Computed values

When Mo(CH3NCH2) adsorbed on Mo(110) is calculated with RPBE//rev-vdW-DF2 (remark: the same calculation in rev-vdW-DF2 missed its lab check), the formation energy taking Mo(s), CH₄(g), NH₃(g) and H₂(g) as the reference states is 2.92 eV.
When NiAl (nickel monoaluminide) (space group Pm-3m) (under a constant hydrostatic tension of 2 GPa, in tension along [111], other stresses relaxed, stress and strain counted from the hydrostatic state) is calculated with r2SCAN, the lowest phonon frequency at 10% tensile strain (small-supercell wavevectors, translational modes excluded, negative if imaginary) is 1.32 THz.